Simulation summary

amorphous HfO2 with 6.7 OH per nm², etch step *Hf + *OH + HF(g) + NH3(g) → *Hf-F + H2O(g) + NH3(g) (HF turning OH into H2O, with NH3 as the proton's relay), 1.19 nm² cell by HSE06-D3(BJ)//r2SCAN+rVV10 (remark: not checked against measurements; a better way to the gas may need less; one patch of a glass that a learned potential made; the product is barely a minimum) -> desorption energy (E_des) of both product molecules 1.90 eV
α-cristobalite SiO2(101) with 4.9 NH2 per nm², etch step (*O)SiF3 + HF(g) + H2O(g) → *OH + H2O(g) + SiF4(g) (HF breaking the last Si-O back bond, with H2O as the proton's relay; once the site has reacted with 2 HF), 1.63 nm² cell by rev-vdW-DF2//r2SCAN+rVV10 (remark: not checked against measurements; a better way to the gas may need less; the surface is metastable, as it has a lower form) -> combined desorption energy of the two volatile products 0.80 eV
GaN(0001) with 75% of the surface Ga atoms terminated by NH2 and 25% by NH3, etch step *Ga + *NH2 + HF(g) + NH3(g) → *Ga-F + NH3(g) + NH3(g) (HF turning NH2 into NH3, with NH3 as the proton's relay), 1.05 nm^2 surface supercell by ωB97M-V//r2SCAN+rVV10 (remark: not checked against measurements; includes a rearrangement after desorption; the polar slab has an unscreened field) -> desorption energy (E_des) of both product molecules -0.83 eV